NH₃ adsorbed on silanol-terminated α-cristobalite SiO₂(101), 4.9 single (non-geminal) silanols per nm², molecular adsorbate, areal density 0.61 nm⁻² by RPBE-D3//r2SCAN+rVV10 (remark: the same calculation in r2SCAN+rVV10 missed its lab check) => energy of adsorption, negative when adsorption is favorable -0.67 eV